First-principles data

| Crystal | Space group | Case | Functional | Remark | Result |
|---|---|---|---|---|---|
| Mg3Zn3Te5Se | Cm | - | SCAN | doubtful: it includes the strain energy of another functional's geometry | enthalpy of formation -0.65 eV atom⁻¹ |
| ordered Mg0.2Zn0.8Te | I-4 | - | PET-OMAD-S (machine-learned potential) | - | bulk elastic modulus 46 GPa |
| RhPt | R-3m | - | r²SCAN | - | crystal density 17.05 g/cm3; average nearest-neighbor distance 2.732 Å; lattice parameter along the a axis 2.744 Å; lattice parameter c 13.36 Å; minimum Rh–neighbor distance d_min 2.732 Å |
| Li4NCl | R-3m | (0001) biaxial strain, ε = -1% | PBEsol | - | (0001) out-of-plane strain 0.421 % |
| C15 Laves phase TaV2 | - | under uniaxial strain of -3% in the [110] direction, other dimensions fixed | mBEEF | - | electronic DOS in a window of about ±0.2 eV centered on the Fermi energy 1.313 states/eV per atom; total energy per atom referenced to zero strain 9.723 meV/atom; applied uniaxial stress (σ > 0 for tension) -8.495 GPa |
| BaAl2PtSi | I4mm | - | PET-OMAD-S (machine-learned potential) | - | lowest optical-branch frequency at the BZ center (negative for an imaginary mode) 99.76 1/cm |
| Na3InI2Cl4 | P-1 | (001) biaxial strain, ε = +2% | HSE06 | - | atomic volume 30.8 Å³/atom |
| Mg2Sc2Cu | I4/mmm | - | SevenNet-0 (machine-learned potential) | - | lowest optical-branch frequency at the BZ center (negative for an imaginary mode) 94.61 1/cm |